formula	symmetry	method	remark	onset of direct absorption at 1 per μm [eV]	calculated onset above band gap [eV]	onset of direct absorption at 10 per μm [eV]	direct absorption at 589 nm [per μm]	efficiency of an ideal solar cell 0.5 μm thick by direct absorption [%]
LiCdPSe4	I-4, #82	r²SCAN+rVV10 shifted to the HSE06 gap	-	3.19	0.43	3.67	0.00	2.5
SrAcAgS3	Cmcm, #63	r²SCAN+rVV10 shifted to the HSE06 gap	-	3.27	0.35	3.81	0.00	2.2
C14H12Cl2N2O	P-1, #2	r²SCAN+rVV10 shifted to the HSE06 gap	-	3.20	0.06	3.26	0.00	2.8
YScO3	P6_3/mmc, #194	r²SCAN shifted to the HSE06 gap	-	5.85	0.94	6.87	0.00	0.0
ScOF	Pnma, #62	r²SCAN shifted to the HSE06 gap	-	7.06	0.14	7.24	0.00	0.0
Mg3Nb2O8	C2/m, #12	r²SCAN shifted to the HSE06 gap	-	6.14	0.20	6.42	0.00	0.0
C4H4IN3	Cmce	r²SCAN+rVV10 shifted to the HSE06 gap	-	3.58	0.01	3.96	0.00	1.0
K2UO3S	Immm, #71	r²SCAN shifted to the HSE06 gap+SOC	-	2.82	0.24	2.99	0.00	6.0
Ti2O(PO4)2	C2/m	r²SCAN shifted to the HSE06 gap	-	4.49	0.21	4.68	0.00	0.0
C8H8BF2LiN2O4	P2_1/m, #11	r²SCAN+rVV10 shifted to the HSE06 gap	-	5.66	0.08	6.72	0.00	0.0
Li2Co(CO3)2·4H2O	C2/c	r²SCAN+U+rVV10 shifted to the HSE06 gap	-	5.27	0.13	6.85	0.00	0.0
C16H15BrCl3NO2	P-1, #2	r²SCAN+rVV10 shifted to the HSE06 gap	-	2.91	0.05	4.47	0.00	3.8
TlSnIF2	P2_1/m, #11	r²SCAN+rVV10 shifted to the HSE06 gap	-	3.26	0.20	3.73	0.00	2.2
AlCrWO6	P-31c	r²SCAN+U shifted to the HSE06 gap	-	3.57	0.12	3.85	0.00	1.0
NdZnB5O10	P2_1/c, #14	r²SCAN shifted to the HSE06 gap	4f levels left out	7.65	0.44	8.05	0.00	0.0
Cu2Mg3Cl8	C2/m, #12	r²SCAN+rVV10 shifted to the HSE06 gap	-	4.86	0.20	5.39	0.00	0.0